First-principles data

Formula; Symmetry; System; Method; Mean outward relaxation of the nearest neighbours around the defect [Å]; Maximum atomic displacement in the host lattice [Å]
TiTe2; R-3m; neutral Ti vacancy, 36-atom cell; r2SCAN+D3(BJ); -0.014; 0.126
La3Rh9P2; P-3m1, trigonal; v_P^0 center, 28-site supercell; r²SCAN; -0.213; 0.334
ZrNbSb; I4/mmm, tetragonal; v_Sb^0 center, 30-site supercell; r²SCAN; -0.164; 0.301
CsGaP; Immm, orthorhombic; v_Cs^0 center, 30-site supercell; r²SCAN; -0.015; 0.376
ZrInSb2; Amm2, orthorhombic; Zr_Sb^0 center (5-fold site), 24-site supercell; r²SCAN; 0.119; 0.285
TeS; P2_12_12_1, orthorhombic; v_S^0 center (site 1 of 2), 32-site supercell; r2SCAN+D3(BJ); -0.105; 1.190
Ge7Si; P2_1/m, monoclinic; Si_Ge^0 center (site 5 of 7), 64-site supercell; r²SCAN; -0.041; 0.043
InMnVF6; P312, trigonal; Va_F^0 center, 27-site supercell; r²SCAN; 0.184; 0.289
YSc3Al2N6; P2/m; neutral Al vacancy, 24-atom cell; r²SCAN; 0.253; 0.527
Zr7C2N5; P-1; neutral Zr vacancy (next to 3 C and 3 N), 28-atom cell; r²SCAN; 0.118; 0.152
InAlP2; Aem2; neutral P vacancy (next to 2 Al and 2 In), 32-atom cell; r²SCAN; -0.108; 0.645
TiMo3S6Se2; Pmm2, orthorhombic; v_Se^0 center, 48-site supercell; r2SCAN+D3(BJ); -0.037; 0.095
ScAu4Zn2Al; R-3m, rhombohedral; v_Sc^0 center, 32-site supercell; r²SCAN; -0.087; 0.310
In2AsSb; Pm, monoclinic; v_In^0 center (site 3 of 6), 24-site supercell; r²SCAN; -0.538; 1.555
GaAlS2Se; Cm, monoclinic; v_Al^0 center, 30-site supercell; r²SCAN; -0.252; 1.164
PdAu3Ag5Sn3; P3m1, trigonal; v_Pd^0 center, 48-site supercell; r²SCAN; -0.047; 0.106
Li2SrAsH; Cmcm; neutral Sr vacancy, 40-atom cell; r²SCAN; 0.078; 0.418
Hf3Zr3ZnBi2; P31m, trigonal; Zn_Zr^0 center, 27-site supercell; r²SCAN; -0.008; 0.166
Ta4NbVN6; P-6; neutral V-on-Ta antisite (site 1 of 3), 36-atom cell; r²SCAN; -0.074; 0.074
VMo2TaS8; Pmm2, orthorhombic; Va_Mo^0 center (site 1 of 2), 24-site supercell; r2SCAN+D3(BJ); -0.080; 0.520
BaPbSn2O6; Pmm2, orthorhombic; Ba_Pb^0 center, 40-site supercell; r²SCAN; 0.074; 0.083
Ti5TaIn4; P4/mmm, tetragonal; v_Ta^0 center, 40-site supercell; r²SCAN; -0.028; 0.101
SnGe2Si13; Cm, monoclinic; v_Si^0 center (site 3 of 9), 32-site supercell; PBEsol; -0.198; 0.314
BaCuBi; P-6m2, hexagonal; v_Bi^0 center, 24-site supercell; r²SCAN; 0.116; 0.116
SrCa3Pd4; P4/mmm; neutral Sr vacancy, 32-atom cell; r²SCAN; 0.097; 0.338
Mo4SSe2Te5; Cm, monoclinic; v_Mo^0 center (site 1 of 4), 24-site supercell; r2SCAN+rVV10; 0.014; 0.605
BaAu11Zn; P-1, triclinic; v_Au^0 center (next to 10 Au), 26-site supercell; r²SCAN; -0.125; 0.308
Ta2Fe3Sn; P6_3/mmc, hexagonal; v_Sn^0 center, 36-site supercell; r²SCAN; -0.193; 0.200
VRhSb; F-43m, cubic; Sb_Rh^0 center, 24-site supercell; r²SCAN; 0.179; 0.241
Mg2AgGa8; P4/mmm, tetragonal; Ga_Mg^0 center, 33-site supercell; r²SCAN; -0.021; 0.056
Co5Cu3; Fmm2, orthorhombic; Co_Cu^0 center (site 2 of 2), 32-site supercell; PBEsol; -0.013; 0.025
CdHgZn5Te7; R3m, rhombohedral; Hg_Zn^0 center (site 1 of 5), 42-site supercell; r²SCAN; 0.149; 0.161